DFT results

InGa3As2Sb2 [R3m], +3% biaxial strain in the (11-20) plane by PBEsol → strain-induced change in total energy 15.66 meV atom⁻¹, average of the two in-plane principal stresses (tension taken as positive) 2.800 GPa
trirutile-type magnesium tantalate, +1.6% uniaxial strain along [110], other dimensions held by rMS-RPBEl → strain-induced change in total energy 3.076 meV atom⁻¹, longitudinal stress in uniaxial tension (+) or compression (−) 5.607 GPa
ScIn2AlN4 [R-3m], +3.6% biaxial strain in the (0001) plane by OFR2 → strain-induced change in total energy 38.38 meV atom⁻¹, average of the two in-plane principal stresses (tension taken as positive) 14.52 GPa
cubic Sc3InN4 [Pm-3m, no. 221], -3% uniaxial strain along [111] by r2SCAN → strain-induced change in total energy 12.92 meV atom⁻¹, longitudinal stress in uniaxial tension (+) or compression (−) -11.24 GPa
4H-ZnS [P63mc], -1.2% uniaxial strain along [11-20] by r2SCAN → strain-induced change in total energy 0.868 meV atom⁻¹, longitudinal stress in uniaxial tension (+) or compression (−) -1.188 GPa
tetragonal CdCo2P2 [I4/mmm, no. 139], +1.5% biaxial strain in the (100) plane by MACE-MPA-0 (machine-learned potential) → strain-induced change in total energy 3.256 meV atom⁻¹, average of the two in-plane principal stresses (tension taken as positive) 2.543 GPa
rhombohedral perovskite lanthanum aluminate, +1.5% shear strain between [1-100] and [11-20] by r2SCAN → strain-induced change in total energy 0.747 meV atom⁻¹, shearing stress 1.657 GPa
monoclinic Ge7Si [Cm, no. 8], +4.5% shear strain between [100] and [010] by LDA → strain-induced change in total energy 6.058 meV atom⁻¹, shearing stress 1.898 GPa
tetragonal YScInN3 [I4mm, no. 107], +0.8% biaxial strain in the (001) plane by PBEsol → strain-induced change in total energy 1.424 meV atom⁻¹, average of the two in-plane principal stresses (tension taken as positive) 2.390 GPa
In3Ga4P6As [R3m], -3% biaxial strain in the (0001) plane by r2SCAN+D3(BJ) → strain-induced change in total energy 22.65 meV atom⁻¹, average of the two in-plane principal stresses (tension taken as positive) -5.585 GPa
monoclinic In2SbGaAlAs5 [Cm, no. 8], +1.5% uniaxial strain along [001] by r2SCAN → strain-induced change in total energy 1.064 meV atom⁻¹, longitudinal stress in uniaxial tension (+) or compression (−) 0.870 GPa
alpha-tin monosulfide, +1% biaxial strain in the (100) plane by PET-OMAD-S (machine-learned potential) (remark: doubtful: it relaxed to a cell whose proportions differ from the given one's by over 8%) → strain-induced change in total energy 1.313 meV atom⁻¹, average of the two in-plane principal stresses (tension taken as positive) 0.818 GPa